ωB97M-V//ωB97X-D3(BJ) run on the reactant complex of the gas-phase ligand exchange PtF6 + Si2H6 → PtHF5 + SiH3SiH2F, triplet (remark: not checked against measurements; strong spin-orbit coupling is left out) finished: enthalpy relative to the separated reactants at 298 K = -257.3 kJ mol⁻¹
ωB97X-D3(BJ) run on gaseous IrS3⁺, singlet, rearranged, cation of: iridium trisulfide (remark: lacks the spin-orbit correction) finished: shortest d(Ir–S) = 2.039 Å
r2SCAN+rVV10 run on bare Ru(0001), reaction [C4H10O3P]* + MoCl5 → Cl* + [C4H10O3P]MoCl4* at a full inhibitor layer of butylphosphonic acid (bound by BuPO3H2 → PC4H10O3* + ½ H2; 5.7 per nm²), less one molecule per cell,, 1.57 nm² cell (remark: not checked against measurements; includes a rearrangement of the surface; other bonds change too; the reference layer relaxed to a lower form) finished: reaction energy to the adsorbed products, relative to the separated reactants = -3.47 eV
DFT (r2SCAN) run on amorphous In-Ga oxide (In:Ga = 3:1), O atom (bonded to 3 In; 3.70 Å from the defect) at an O vacancy (charge +2; the missing O was bonded to 3 In and 1 Ga; nearest metals In at 2.4 Å, In at 2.4 Å, In at 2.7 Å, Ga at 3.0 Å and Ga at 3.5 Å) (remark: not checked against measurements; a learned potential made the glass; includes a lasting rearrangement of the glass; without the cell's charged background, about 0.2 eV higher per unit of positive charge; with the core hole its sign may differ) finished: initial-state oxygen 1s core-electron binding energy minus its mean value in the film without defects = -0.17 eV, change in the atom's initial-state O 1s binding energy on introducing the defect = -0.24 eV
r2SCAN + Boltzmann transport with a constant relaxation time run on GeNb3S6 (P63/mcm), r2SCAN structure (remark: this method missed its lab check on Hall coefficients for a constant mean free path; so anisotropic that a polycrystal's value can lie far from the mean) finished: initial slope dρ_H/dB of the ordinary Hall resistivity for B ∥ a at 295 K (negative if electron-like) = 7.31 ×10⁻¹⁰ m³/C, ordinary weak-field Hall coefficient at 295 K with the field along the c axis (negative for electron-like carriers) = 13.0 ×10⁻¹⁰ m³/C, ordinary R_H at 295 K (low-field limit, directional average, negative if electron-like) = 9.22 ×10⁻¹⁰ m³/C
DD-r2SCAN run on monoclinic ZrO₂ (P2₁/c, #14), W_Zr, net spin 1 μB at charge +1 and 2 μB at charge 0 (remark: the host also self-traps holes; from an extrapolated curve; such barriers missed their lab check, and real ones can be far lower) finished: classical barrier for hole capture at charge state 0 (configuration-coordinate diagram) = 2.48 eV
DFT (r2SCAN) run on amorphous oxide with a metal composition of In:Ga:Zn = 3:1:1, 14 O atoms (those within 4 Å of the defect) at an O vacancy holding two H (charge 0; as two H on metals; the missing O was bonded to 3 In and 1 Ga; nearest metals Ga at 1.8 Å, In at 2.3 Å, In at 2.7 Å, In at 2.7 Å and In at 3.4 Å) (remark: not checked against measurements; a learned potential made the glass) finished: average initial-state O 1s BE shift vs. the same atoms in the defect-free cell = -0.21 eV
r2SCAN on r2SCAN+rVV10 geometries run on Si(100)-(2×1), with one F on each dimer atom, surface F atom (bonded to Si, and to Hf of the adsorbate; level with the adsorbate-free surface's top heavy atom) beside intact adsorbed HfCl4, coverage 0.85 per nm² (remark: at best metastable, as a reacted form is lower) finished: ground-state partial charge on F from Bader analysis = -0.88 e, Bader charge of F with the core hole (hole charge included) = -0.10 e
rev-vdW-DF2//r2SCAN+rVV10 run on clean Cu(111) surface, reaction Hf(NEtMe)4 → Hf(NEtMe)3* + NEtMe* (Hf(NEtMe)4 = tetrakis(ethylmethylamido)hafnium) at a full inhibitor layer of ethanol (bound by EtOH → C2H5O* + ½ H2; 4.7 per nm²), less one molecule per cell,, 1.48 nm² cell (remark: not checked against measurements; from a constrained structure, not a true saddle; the inhibitors move aside, over an unknown barrier) finished: transition-state energy relative to the separated reactants = -0.16 eV, reaction barrier from the adsorbed state = 0.65 eV, ΔE_TS, inhibited minus uninhibited surface, each at its best site = 0.70 eV
DFT (r2SCAN) run on 4H-SiC, Na_C, on the 2b site with 4 Si neighbours at a mean 1.88 Å (remark: this charge state isn't settled) finished: Bader charge of the Na atom in charge state +3 = 0.74 e, Bader charge of the Na atom in charge state +2 = 0.75 e, Bader charge of the Na atom in charge state +1 = 0.76 e, Bader charge of the Na atom in charge state -1 = 0.76 e
ωB97M-V/SMD//B3LYP-D4 run on the aqueous cleavage of the Si-N bond of Si(NHSiH3)3-NH2 (a cluster model of silicon nitride) by HF with H3O⁺, 3 further explicit waters, etchant at 1 mol/L, its parts already together, associative path (remark: this method missed its lab check) finished: electronic energy ΔE of the prereaction complex referenced to the free reactants = -97.3 kJ mol⁻¹, E_el(TS1) − E_el(separated reactants) for Si–F bond formation with 2 H transfers = -85.9 kJ mol⁻¹, relative electronic energy of the first intermediate (adduct, separated reactants = 0) = -139.5 kJ mol⁻¹, electronic energy ΔE of the second TS (transfer of H) measured from the separated reactants = -132.1 kJ mol⁻¹, electronic energy of the second reaction intermediate (adduct) measured from the reactants at infinite separation = -164.4 kJ mol⁻¹, electronic energy of TS3 (Si-N bond cleavage) relative to the separated reactants = -103.7 kJ mol⁻¹
LAK on r2SCAN geometries run on amorphous InGaZnO4 (cooled at 270 K/ps), Ga atom (bonded to 4 O; 2.34 Å from the defect) at interstitial H (charge -1; as a hydroxyl; nearest metals Ga at 2.3 Å, Ga at 2.8 Å, In at 3.3 Å, In at 3.3 Å and In at 3.6 Å) (remark: such values missed their lab check; a learned potential made the glass; metals trap two of the electrons, and in HSE06 such forms are almost never as stable as charge +1) finished: ⁷¹Ga QCC (C_Q) = 14.5 MHz
transition-state theory on HSE06-D3(BJ)//r2SCAN+rVV10 run on non-crystalline SiO₂ with 4.1 surface OH groups per square nanometer, HfCl4 adsorbed on a full inhibitor layer of trimethoxy(propyl)silane (bound by Si(nPr)(OMe)3 + H* → SiC5H13O2* + CH4O; 2.8 per nm²), less one molecule per cell,, 1.45 nm² cell, gas at 10 Pa (remark: not checked against measurements; one patch of a glass that a learned potential made; the slab has a lower form; with estimated vibrations) finished: log10 of the fractional coverage of physisorbed or chemisorbed intact molecules in equilibrium with the gas at 250 °C, not counting reactions = -0.5
B3LYP-D4/C-PCM with no outer waters run on [MnO₄]2- (solvent: water), tetrahedral, doublet finished: harmonic frequency of the highest-energy normal mode = 869 1/cm
PBE0-D3(BJ)//ωB97X-D3(BJ) run on the gas-phase ion-pair formation e⁻ + TaCl3(OMe) → TaCl3⁻ + OCH3⁺ (rearranged) + e⁻ (remark: not checked against measurements; a ground state's spin is unsure) finished: E_th (thermochemical, 0 K) = 10.37 eV
CCSD(T)//ωB97X-D3(BJ) run on IrF + Cl⁺ + 2e⁻ channel in the electron ionization of gas-phase IrFCl (remark: not checked against measurements; includes a large, rough spin-orbit shift) finished: E_th (thermochemical, 0 K) = 17.02 eV